According to RPBE on r2SCAN geometries, the point defect Hf_Al in Al2Pt [Fm-3m, cubic] (chemical potentials bounded by the elemental phases or spontaneous vacancy formation, competing compounds not considered) (remark: not checked against measurements) has a heat of solution of bulk hafnium at the Pt-rich limit of -0.93 eV and a heat of solution of bulk hafnium at the Al-rich limit of 0.39 eV.